DFT results

| crystal | symmetry | case | theory | remark | result | experiment |
|---|---|---|---|---|---|---|
| Hf$_2$Si$_3$C$_4$Ge | R3m | -1.5% biaxial strain parallel to (0001) | rev-vdW-DF2 | - | density of states within about 0.2 eV of the Fermi level 0.187 states/eV per atom; energy relative to the unstrained cell 6.901 meV/atom; mean in-plane stress, positive in tension -5.476 GPa | - |
| MnP-type FeP | - | -3% biaxial strain parallel to (010) | DFT-PBEsol | doubtful | density of states within about 0.2 eV of the Fermi level 0.572 states/eV per atom | - |
| ZrN | Fm$\bar{3}$m | at the lattice parameters of TiN | DFT-PBEsol | - | density of states within about 0.2 eV of the Fermi level 0.252 states/eV per atom; mean Fermi velocity 12.37 10⁵ m/s; shear modulus (Hill average) 257.3 GPa; Young's modulus (Hill average) 684.2 GPa; elastic constant C11 1512 GPa; elastic constant C12 247.6 GPa | unstrained ZrN (cubic, Fm-3m): Young's modulus 500 GPa; unstrained ZrN (rock salt, Fm-3m): shear modulus 153 GPa (average shear modulus) |
| PdPtCo$_2$Si$_4$ | Pm | - | SCAN | - | density of states within about 0.2 eV of the Fermi level 0.230 states/eV per atom | - |
| Mn$_2$Bi$_2$O$_3$Se$_2$ | I4/mmm | +3% [100] uniaxial strain | DFT (LDA) | not the ground state | density of states within about 0.2 eV of the Fermi level 0.407 states/eV per atom; spin polarisation near the Fermi level -0.80 %; largest spin moment on one atom 3.708 μB | - |
| NiCoTiSi$_6$ | Imm2 | - | DFT (r2SCAN) | - | density of states within about 0.2 eV of the Fermi level 0.454 states/eV per atom | - |
| Ti$_4$H$_5$ | P$\bar{4}$2m | +1.5% biaxial strain parallel to (001) | DFT-PBEsol | - | density of states within about 0.2 eV of the Fermi level 0.565 states/eV per atom; energy relative to the unstrained cell 1.398 meV/atom; mean in-plane stress, positive in tension 1.858 GPa | - |
| CeLaTa2Te2 | P4mm | - | DFT-PBE | - | density of states within about 0.2 eV of the Fermi level 1.586 states/eV per atom | - |
| NiCo$_2$Fe$_3$ | P4/mmm | -1.2% biaxial strain parallel to (001) | DFT-PBEsol | - | density of states within about 0.2 eV of the Fermi level 1.063 states/eV per atom; spin polarisation near the Fermi level -72.96 %; largest spin moment on one atom 2.712 μB; energy relative to the unstrained cell 1.634 meV/atom; mean in-plane stress, positive in tension -1.410 GPa | - |
| ZrHfCo$_4$Si$_4$ | Cmmm | +6.75% [001]/[100] shear strain | DFT-PBE | - | density of states within about 0.2 eV of the Fermi level 0.539 states/eV per atom | - |
| ZrLaBr$_2$ | R3m | - | LDA (VWN) | doubtful: the average over energy may be far from the value at the Fermi level itself, and can even change the other way | density of states within about 0.2 eV of the Fermi level 1.149 states/eV per atom | - |
| Zn$_2$NaGe$_2$ | I4/mmm | -2% [001] uniaxial strain | PBE+D3(BJ) | - | density of states within about 0.2 eV of the Fermi level 0.197 states/eV per atom; energy relative to the unstrained cell 2.890 meV/atom; uniaxial stress, positive in tension -2.295 GPa | - |